HISS run on Fe3RhPt2 (P3m1), on the lattice of Ru3RhPt2 (remark: doubtful: the cell isn't fully relaxed) finished: N(E) within ~0.2 eV of EF = 0.274 states/eV per atom, spin polarization ratio near the Fermi energy = -11.52 %, highest spin magnetic moment among all atomic sites = 3.373 Bohr magnetons